formula, space group, method, G [GPa], Young modulus [GPa], Poisson ratio, calculated density [g/cc], incompressibility K [GPa], universal elastic anisotropy (AU)
Ca4YPd5, P4/mmm, r2SCAN, 27.3, 71.8, 0.31, 6.01, 64.2, 0.01
TmAlGe, Cmcm, r2SCAN, 63.8, 156, 0.22, 7.64, 92.3, 0.33